According to r2SCAN with HSE06 band edges, the Gd(Cu) defect in Cu2HfTe3 in No. 12 (4i site, fractional coordinates 0.29, 0, 0.58, growth regime where this defect forms most readily) has a formation energy ΔE_f with the Fermi level at the center of the bandgap of 1.88 eV.
According to HSE06, the P(Al) defect in Sr3AlP3 in No. 64 has a transition level ε(2+/0) measured from the VBM of 0.98 eV, a transition level ε(2+/0) measured down from the CBM of 0.81 eV, an acceptor ionization energy (0/1-) of 1.74 eV and a transition level ε(0/1-) measured down from the CBM of 0.06 eV.
At the r2SCAN level, B19 TiPd (100) (outermost layer TiPd, subsurface TiPd) shows a direction-averaged surface stress (tensile positive) of 1.3 N/m.
At the r2SCAN+rVV10 with HSE06 band edges level, C on Sb's site in GaAlSb2 in P-4m2 (in the growth that favours it most) shows a formation energy at the VBM for charge state 0 of 2.42 eV and a formation energy at the VBM for charge state -1 of 2.44 eV.